Computed values

Q: What does rVV10 give for SnSeTe (space group P-3m1) (+1.5% biaxial strain in the (0001) plane) (remark: doubtful)?
A: The density of states within about 0.2 eV of the Fermi level is 0.688 states/eV per atom.